Calculated properties

DFT (PBEsol) predicts that a S substitutional on Br in KHBr$_{2}$ in I4/mcm (1 in 16) has a calculated widest gap in the density of states around E$_{F}$ of 3.838 eV and a calculated HOMO-LUMO gap of 0.000 eV.
r2SCAN meta-GGA predicts that a CoPt$_{2}$Pd(11$\bar{2}$0) slab in R$\bar{3}$m (8.1 Å film) has a net spin moment of 0.9 μB/atom.
DFT-LDA gives the neutral Cr vacancy in CrGe$_{2}$F$_{6}$ in P$\bar{1}$ (36-atom cell) (remark: doubtful) a calculated widest gap in the density of states around E$_{F}$ of 0.952 eV.
r2SCAN meta-GGA predicts that the neutral Si vacancy (8-fold site) in Co$_{3}$Si$_{2}$ in P$\bar{6}$m2 (30-atom cell, Co-rich) has a formation energy of 2.6 eV.
r2SCAN meta-GGA predicts that HfNb3Ag4Ge8 in I4mm has a DOS within ~0.4 eV of E$_{F}$ of 0.283 states/eV per atom and a ΔH$_{mix}$ relative to HfAgGe$_{2}$ (P4/nmm) and NbAgGe$_{2}$ (P4/nmm) of -1.805 meV per atom.
DFT (PBEsol) gives Sc$_{2}$Co$_{2}$Si in Immm a formation energy of -0.6 eV per atom.
SOGGA predicts that the (100) surface of Rb3AuI2 in I4/mmm (7.6 Å film) has an E$_{vac}$ − E$_{CBM}$ of 2.0 eV.
DFT (PBEsol) predicts that HfZr$_{5}$N$_{5}$ in C2/m has a mean atomic volume of 13 A^3/atom.